Calculated properties

Task: estimate the PBEsol result for hexagonal Zr2VCo3 (10-10) (P63/mmc, #194) (4.3 Å film).
Answer: density of electronic states g(E) within roughly 0.2 eV on either side of the Fermi level 1.445 states/eV per atom, DOS spin polarization near EF 2.52 % and largest on-site spin moment 0.716 Bohr magnetons

Task: estimate the PBEsol result for TiRuPtAl (P4mm).
Answer: density of electronic states g(E) within roughly 0.2 eV on either side of the Fermi level 0.543 states/eV per atom, mean carrier speed at the Fermi energy 3.276 10⁵ m/s, G_Hill 85.90 GPa, VRH Young's modulus 227.7 GPa, elastic stiffness constant C11 287.5 GPa and elastic stiffness constant C12 203.1 GPa

Q: What does vdW-DF-cx give for a (001) surface slab of Ni4Al (about 7 Å thick, with In for the outermost Al)?
A: The density of electronic states g(E) within roughly 0.2 eV on either side of the Fermi level is 1.368 states/eV per atom, the DOS spin polarization near EF is -41.41 % and the largest on-site spin moment is 0.301 Bohr magnetons.

Q: What does HSE12s give for the (100) surface of RhPt8Pd2 (C2/m) (20.3 Å film)?
A: The density of electronic states g(E) within roughly 0.2 eV on either side of the Fermi level is 1.096 states/eV per atom.